DFT results

HSE06 gives TiAlO3 [R-3, No. 148] (+0.5% biaxial strain parallel to (0001)) a net magnetic moment μ of 0.20 μB/atom.
PBEsol predicts that FeGaIn [Pmmm, No. 47] (using the FeGaAl cell parameters) has a net magnetic moment μ of 0.00 μB/atom.
EV93 gives GdCuSTe [R-3m, No. 166] (uniaxially strained by +1% along [0001]) a net magnetic moment μ of 1.75 μB/atom.
r²SCAN gives MnFe3Co [I4mm] (remark: doubtful: the run may have ended in a false, metastable or unconverged electronic or spin state) a net magnetic moment μ of 2.11 μB/atom.
WC predicts that Fe3Pt2Pd [P4/mmm, No. 123] (parallel (FM) spin order) has a net magnetic moment μ of 1.63 μB/atom.
PBEsol gives Hf4CrC2Te [P-6m2] (on the lattice of Hf4AlC2Te) a net magnetic moment μ of 0.32 μB/atom.
r²SCAN predicts that CrZrN2 [C2/m, No. 12] (uud spin arrangement) has a net magnetic moment μ of 0.22 μB/atom.
PBEsol gives Fe5Si [P-3m1, No. 164] (-0.5% biaxial strain parallel to (0001)) a net magnetic moment μ of 1.56 μB/atom.